Computed values

Task: estimate the WC result for a neutral Te vacancy defect in Pb₃Se₂Te (Immm) (30-atom cell).
Answer: theoretical maximum bandgap in the neighbourhood of the Fermi energy 0.317 eV and theoretical HOMO-LUMO energy gap ΔEHL 0.224 eV

Q: What does AM05 give for the (112̄0) facet of magnesium cadmium selenide MgCdSe₂ (P3m1) (8.6 Å film)?
A: The E_vac − E_CBM is 3.88 eV.